OFR2 predicts that the Ca-Au-Mg compound Ca5Au4Mg (No. 123) has a near-Fermi-level density of states (DOS, window half-width ≈ 0.2 eV) of 0.689 states/eV per atom. WC gives B19 VPt a near-Fermi-level density of states (DOS, window half-width ≈ 0.2 eV) of 1.003 states/eV per atom and a mean Fermi velocity ⟨v_F⟩ of 3.095 10⁵ m/s. r2SCAN meta-GGA predicts that Ti2Pb3 (Fdd2) (on the lattice of Ti2In3) has a near-Fermi-level density of states (DOS, window half-width ≈ 0.2 eV) of 0.897 states/eV per atom. vdW-DF gives the Y-Ir-Au compound Y4Ir3Au (No. 123) (pressurized to 3 GPa) (remark: doubtful) a near-Fermi-level density of states (DOS, window half-width ≈ 0.2 eV) of 0.441 states/eV per atom. vdW-DF predicts that Ag2CuAl4 (R-3m) has a near-Fermi-level density of states (DOS, window half-width ≈ 0.2 eV) of 0.279 states/eV per atom. EV93 gives niobium molybdenum fluoride (NbMoF6) (No. 225) a near-Fermi-level density of states (DOS, window half-width ≈ 0.2 eV) of 0.666 states/eV per atom, a spin polarisation near the Fermi level of -100 % and a maximum atom-resolved spin moment of 2.394 μB. PBEsol+SOC predicts that the Mn-Fe-Pb compound MnFePb2 (No. 123) has a near-Fermi-level density of states (DOS, window half-width ≈ 0.2 eV) of 0.956 states/eV per atom, a maximum atom-resolved spin moment of 3.599 μB and a maximum on-site orbital magnetic moment (absolute value) of 0.190 μB. OFR2 gives nickel gold antimonide (Ni5Au2Sb) (No. 139) a near-Fermi-level density of states (DOS, window half-width ≈ 0.2 eV) of 0.742 states/eV per atom.